Calculated properties

HSE06 ΔSCF on r2SCAN+rVV10 geometries run on fluorinated w-ZnO(10-10), 11.9 F nm⁻², Cl atom (bonded to 2 Zn of the surface) of reacted SiH2Cl2 (split into ClFH2Si (with F from the slab, with no bond to the surface) and Cl (on Zn)), at a coverage of 0.75/nm² (remark: its lab check passed, but had no case like this; the surface is metastable, as it has a lower form; other products may be lower) finished: Cl 2p3/2 binding energy (referenced to the vacuum level of the adsorbate-free surface, calibrated to one measured line) = 205.47 eV
PBEsol ΔSCF on r2SCAN+rVV10 geometries run on α-cristobalite SiO₂(101) surface with 4.9 Cl atoms per nm², surface Cl atom (bonded to O of the adsorbate; 0.6 Å above the adsorbate-free surface's top heavy atom) beside reacted O3 (turned into ClO3 (with Cl from the slab, on Si)), at a coverage of 0.61/nm² (remark: its lab check passed, but had no case like this; other products may be lower; less sure, as electrons probably drifted into a level that the hole pulls down) finished: Cl 2p3/2 binding energy (referenced to the vacuum level of the adsorbate-free surface, calibrated to one measured line) = 205.61 eV
r2SCAN ΔSCF on r2SCAN+rVV10 geometries run on bare m-HfO₂(001) surface, Cl atom (bonded to Ti, and to 2 Hf of the surface) of intact adsorbed TiCl4, at a coverage of 0.95/nm² (remark: its lab check passed, but had no case like this; the surface is metastable, as it has a lower form; at best metastable, as a reacted form is lower) finished: Cl 2p3/2 binding energy (referenced to the vacuum level of the adsorbate-free surface, calibrated to one measured line) = 204.92 eV
r2SCAN ΔSCF on r2SCAN+rVV10 geometries run on clean In₀.₅Ga₀.₅As(110) surface, Cl atom (bonded to Hf, and to Ga of the surface) of intact adsorbed HfCl4, at a coverage of 0.69/nm² (remark: its lab check passed, but had no case like this; the alloy is an ordered stand-in) finished: Cl 2p3/2 binding energy (referenced to the vacuum level of the adsorbate-free surface, calibrated to one measured line) = 203.79 eV